Calculated properties

compound  symmetry  system  method  remark  result
cubic Cu  #225  Ti_Cu–F_Cu defect pair, 108-site supercell, 4.17 Å apart on lattice sites 3.57 Å apart, no shared host neighbours  DFT-r2SCAN  -  V_rel(pair) − ΣV_rel(isolated defects) 0.6 Å^3; largest displacement among the host lattice atoms 0.08 Å; Bader charge on Ti 1.38 e; nearest Ti–Cu separation 2.56 Å; off-centre shift of titanium relative to its lattice site 0.01 Å; Bader charge on F -0.75 e
one nitrogen atom introduced into the amorphous Mo2C structure  -  over-barrier hopping only, averaged over simulation cells  r2SCAN + harmonic transition-state theory  not checked against measurements; a saddle's energy may be too low, if the glass itself settled; a most stable site has a host atom moved to another place, and a lower one may have been missed; a cell of the glass isn't fully settled; the settled glass's own saddles weren't calculated, which makes the barrier unsure; mostly host atoms move at a saddle, so the prefactor is poor; for H in metallic glasses such barriers are mostly above the measured ones; a learned potential made the glass; may be off by several orders of magnitude  log10 diff. coeff. (m²/s) at 25 °C -47.8; log10 diff. coeff. (m²/s) at 100 °C -39.5; log10 diff. coeff. (m²/s) at 400 °C -24.9
α-Al2O3  #167  Co replacing Al, charge -1, spin 3/2, about C3 symmetry, nucleus: Al with 6 O at 1.81 to 1.98 Å, 3.57 Å from the atom with the most spin, mean of 3 alike  r2SCAN on HSE06 geometries  -  aluminum-27 nuclear quadrupole coupling eQV_zz/h -3.67 MHz; Voronoi atomic spin population ρ 0.001 electrons
hexagonal C2SiTi3  #194  Ga diffusion via vacancies, replacing silicon, with a silicon-site vacancy as its partner  optB86b-vdW on r2SCAN geometries  the same calculation in r2SCAN missed its lab check  extrinsic diffusion activation energy (fixed vacancy concentration) 0.90 eV